Calculated properties

1. MoO(OH)Cl2* → MoO2Cl2* + H* on the Mo/Si-terminated (110) surface of tetragonal MoSi2: rev-vdW-DF2 (remark: this method puts whole depositions too far uphill) energy change of the surface reaction, each species adsorbed on its own -0.04 eV
2. HfZrO4 (#7), Y_Zr-Al_Zr pair, polar orthorhombic phase, Hf and Zr in alternate (001) planes, charge -1, spin 1/2, about C1 symmetry, nucleus: O with 1 Hf at 2.05 Å, 1 Zr at 2.12 Å and 1 Y at 2.14 Å, 2.93 Å from the atom with the most spin: HSE06 hybrid DFT (remark: this charge is never the stable one) smallest-magnitude principal value of the ¹⁷O hyperfine tensor -0.20 MHz, ¹⁷O A-tensor eigenvalue of intermediate magnitude -0.32 MHz, ¹⁷O HFC principal value Aii (greatest in magnitude) -11.4 MHz, core contribution to the ¹⁷O Fermi contact term 2.92 MHz
3. (CH3)2NNH2(ads) → N(CH3)2(ads) + NH2(ads) on ethylbenzene-precovered Ru(0001) (1.3 PhEt per nm²), 1.59 nm² cell, PhEt: ethylbenzene: r²SCAN+rVV10//rev-vdW-DF2 (remark: the same calculation in rev-vdW-DF2 missed its lab check on clean surfaces' barriers) barrier height from the adsorbed reactant to the transition state 0.44 eV
4. decomposition of adsorbed AlH(CH3)2 to adsorbed AlH(CH3) and CH3 over Al/Sc-terminated Al3Sc(111) with 10.3 preadsorbed scandium atoms per square nanometer, slab cell with a surface area of 1.16 nm²: rev-vdW-DF2 (remark: this method missed its lab check on clean surfaces' barriers; the program warned about an electronic state; the clean surface's value is doubtful; further bonds break past the saddle) ETS(covered) − ETS(clean), both relative to the gas phase -1.31 eV
5. α-cristobalite SiO2(101) with 4.9 single silanols per nm², reaction O-VO(OiPr)2* + H2O + H2O → O-VO(OH)(OiPr)* + iPrOH + H2O (co-reactant's ligand exchange; following O-H* + VO(OiPr)3 → O-VO(OiPr)2* + iPrOH; the grafted V is bonded to one O of the surface), 1.63 nm² cell: HSE06-D3(BJ)//r²SCAN+rVV10 (remark: r2SCAN+rVV10 missed its lab check on barriers; a higher saddle may lie on the way) activation barrier relative to the adsorbed state 0.97 eV, ΔE‡ measured from the infinitely separated reactants -0.35 eV, backward barrier from the adsorbed products 0.34 eV, overall reaction barrier, maximum energy rise from any state to a subsequent state, including product desorption 1.73 eV
6. (111) face of bare iridium, ordered monolayer of the phosphonic acid C18H39O3P (R-PO(OH)2 → RPO3* + H2, R = octadecyl): BEEF-vdW on rev-vdW-DF2 geometries (remark: this kind of calculation missed its lab check) optimal packing density among 3.93, 4.49 and 5.24 (lowest energy per molecule) 3.93 molecules/nm²
7. [Mn(H3SiO4)2(H2O)4] in aqueous solution, octahedral, sextet, ligand bound by 2 O, protonated at O ×6; ligand, in any protonation state: silicate: B3LYP-D4/C-PCM with 12 explicit outer waters mean length of the bonds between Mn and ligand O 2.094 Å, average Mn–OH₂ bond length 2.315 Å, number of H-bonds donated to outer-shell waters 11, number of H-bonds accepted from outer-shell waters 7
8. cubic GaSb (#216), pulled along [111] under a steady isostatic pressure of 8 GPa, otherwise free to deform, stress and strain zeroed after pressurization: r2SCAN meta-GGA dilatation at 1% applied strain in tension 0.5 %, dilatation at 2.5% applied strain in tension 1.2 %, dilatation at 5% applied strain in tension 2.5 %, dilatation at 7.5% applied strain in tension 3.8 %, dilatation at 10% applied strain in tension 5.3 %, dilatation at 12.5% applied strain in tension 6.7 %
9. amorphous In-Ga-Zn-O (In:Ga:Zn = 3:1:2), O atom (bonded to 3 In and 1 Zn; 3.13 Å from the defect) at two interstitial H from a split H2 (charge 0; as one H on metal and a hydroxyl; the metals nearest to either H are Zn at 1.6 Å, Zn at 1.9 Å, Ga at 2.3 Å, Zn at 2.5 Å and In at 2.7 Å): LAK on r²SCAN geometries (remark: such values missed their lab check; a learned potential made the glass; includes a lasting rearrangement of the glass) ¹⁷O NMR quadrupolar coupling parameter C_Q -2.01 MHz
10. wurtzite ZnO, Fe_i defect, q = +2, S = 4/2, without phonon–carrier scattering, n_def = 1×10²⁰ cm⁻³: HSE06 (partly with r²SCAN force constants) + T-matrix and Boltzmann transport (remark: the same calculation in r2SCAN missed its lab check on dopants that give free carriers; the defect's scattering is probably a little low; leaves out scattering by the defect's spin or reorientation) avg. phonon-defect relaxation rate 1/τ_def (f = 1.5 THz) 47 ns⁻¹, avg. phonon-defect relaxation rate 1/τ_def (f = 2 THz) 46 ns⁻¹, avg. phonon-defect relaxation rate 1/τ_def (f = 3 THz) 100 ns⁻¹, avg. phonon-defect relaxation rate 1/τ_def (f = 4 THz) 110 ns⁻¹
11. N_i point defect near the interface of a-SiO2 on a-InGaZnO4, 1.8 Å into the amorphous InGaZnO4 from interface 2, bonded to 1 Ga + 2 O at charge +3, bonded to 1 In + 1 O + 1 Si + 1 Zn at charge -1, Fermi level at the VBM of amorphous InGaZnO4, against N2 molecules: HSE06 hybrid DFT (remark: one site in one model; not checked against measurements) defect formation energy in charge state +1 1.34 eV, defect formation energy in charge state 0 3.25 eV
12. bare Rh(100) following bromine adsorption, 7.0 × 10¹⁴ cm⁻² Br added, reaction HBr(g) → Br(surface) + 1/2 H2(g), 1.15 nm² slab cell: r²SCAN+rVV10 (remark: this method missed its lab check; its electronic state is in doubt; r2SCAN+rVV10's magnetism here may be an artefact) mean reaction energy between zero coverage and this coverage -1.89 eV
13. WCl5 adsorbed on chlorinated monoclinic HfO2(-111), with 2.3 terminal Cl and 6.9 bridging Cl per nm², coverage 0.76 per nm², intact: ωB97M-V//r²SCAN+rVV10 (remark: not checked against measurements) binding energy to the surface (negative if bound) -0.75 eV
14. orthorhombic Sb2Se3 (#62), Mo_i defect: G0W0@r²SCAN + r²SCAN+rVV10 relaxation energies (remark: a lower state may be missing; less sure for a partly filled d or f shell; a charge may not be stable; an unsure finite-size correction; not converged with the cell's size; not checked against measurements) E(5+/6+) - E_VBM 0.27 eV
15. amorphous Ta2O5 with a surface OH density of 4.7 nm⁻², reaction O-AlMe2* + H2O → O-AlMe(OH)* + CH4 (co-reactant's ligand exchange; following O-H* + AlMe3 → O-AlMe2* + CH4; the grafted Al is bonded to one O and one OH of the surface), A_cell = 1.27 nm²: transition-state theory on RPBE//r²SCAN+rVV10 (remark: r2SCAN+rVV10 missed its lab check on barriers; a lower path may exist; one patch of a glass that a learned potential made) log_10 k(300 °C) for barrier crossing by the adsorbed reactant (k in s⁻¹) 4.1
16. wurtzite GaN (P63mc), Ca on Ga's site next to S on N's site, charge +1, spin 1/2, about Cs symmetry, nucleus: Ga with 4 N at 1.92 to 1.95 Å, 1.95 Å from the atom with the most spin, mean of 2 alike: r²SCAN on HSE06 geometries ⁶⁹Ga quadrupole coupling constant 16.5 MHz, atomic spin population (Voronoi partitioning) -0.008 electrons